Computed values

Compound & Space group & Case & measured & Method & Result \\
\hline
rhodium tungsten sulfide (RhW$_{7}$S$_{16}$) & Amm2 & without spin polarization & - & HSE06+D3 & mean atomic volume 16.9 Å^3/atom \\
LuCuS2 & P3m1 & - & - & r²SCAN & net magnetic moment μ 0.00 μB/atom \\
lithium scandium chromium oxide (LiScCr$_{2}$O$_{8}$) & C2/m & - & - & r2SCAN+U & calculated band-gap energy 2.66 eV \\
Co-Pt compound Co$_{12}$Pt$_{17}$ & I-43m & (110) slab & - & r²SCAN & work function φ 5.22 eV \\
Zr-Ag-Zn compound ZrAgZn & P4/nmm & (001) slab, slab: large & - & r²SCAN & energy of fluorine adsorption with the regularized-restored SCAN (r²SCAN) functional -0.529 eV \\
Na$_{5}$P$_{3}$O$_{10}$·6H$_{2}$O & P-1 & - & density 2.12 g/cm³ & r²SCAN & ρ 2.12 g/cc; formation energy ΔE$_{cp}$ relative to the most competing phases 11 meV per atom; energy of cohesion 4.21 eV per atom \\
lithium silver tantalum oxide (Li$_{8}$AgTa$_{7}$O$_{24}$) & P1 & - & - & r²SCAN & shear modulus μ 57 GPa; Young modulus 137 GPa \\
MgCdSeS & P3m1 & - & - & HSEsol & mean atomic volume 25.1 Å^3/atom \\
cesium gold telluride (CsAuTe) & Pmma & - & - & r2SCAN+rVV10 & ΔH$_{f}$ -0.79 eV per atom \\
Nb$_{2}$C (diniobium carbide) & P-3m1 & (01-13) slab & - & r2SCAN+rVV10 & γ$_{surf}$ 3.09 J/m^2 \\
wurtzite GaN & P63mc & interstitial Pd & - & r2SCAN, against HSE06's band edges & donor level below the CBM 2.36 eV; distance of the deepest charge transition level from the closer band edge 0.84 eV \\
yttrium magnesium oxide (Y$_{3}$MgO) & Pm-3m & - & - & r²SCAN & net magnetic moment μ 0.00 μB/atom \\
Sc-Co-Cu compound Sc$_{4}$Co$_{3}$Cu & P4/mmm & - & - & r2SCAN+rVV10 & ρ 5.54 g/cc; formation energy ΔE$_{cp}$ relative to the most competing phases -1 meV per atom; energy of cohesion 4.79 eV per atom; total DOS at the Fermi energy 0.45 per eV per atom \\
scandium tungsten oxide (ScWO$_{4}$) & Cmmm & - & - & r2SCAN+U & average sound velocity v$_{m}$ 4.17 km/s; longitudinal sound velocity along the fastest direction 8.33 km/s; lowest elastic wave velocity along any direction 2.50 km/s; longitudinal acoustic impedance of the polycrystalline aggregate 49.5 MRayl; Cahill minimum thermal conductivity κ$_{min}$ at 300 K 1.28 W/m·K \\
Sc-Rh compound ScRh$_{7}$ & Fm-3m & - & - & r²SCAN & ρ 11.22 g/cc; formation energy ΔE$_{cp}$ relative to the most competing phases -41 meV per atom; energy of cohesion 5.63 eV per atom; total DOS at the Fermi energy 0.85 per eV per atom \\
Au$_{2}$Pd$_{3}$Pr(0001) slab & P6/mmm & - & - & RPA, on RPBE's structures & RPA adsorption energy of H -0.50 eV; RPA adsorption energy of CO -1.07 eV; atomic hydrogen adsorption energy minus CO adsorption energy within the random-phase approximation (RPA) 0.56 eV \\